Computed values

1. pyrite-type RuS2 (Pa-3): HSE06 theoretical least direct gap 2.40 eV, density 6.25 g/cm³; vs measured: smallest direct gap = 1.85 eV, density = 6.248 g/cm³ (laurite, X-ray density)
2. AgGaSnSiP4 (Pc): r²SCAN volume 21.4 Å³/atom
3. Be7SiN6 (Pmm2): r²SCAN energy of formation -1.22 eV/atom
4. wurtzite MgS: r²SCAN shear modulus 21 GPa, Young's modulus 56 GPa